Calculated properties

Compound & Symmetry & Method & Density of states within about 0.4 eV of the Fermi level [states/eV per atom] & Spin polarisation near the Fermi level [%] & Largest spin moment on one atom [μB] \\
\hline
B$_6$Fe$_2$U & #71 & r2SCAN & 0.530 & 32.42 & 1.742 \\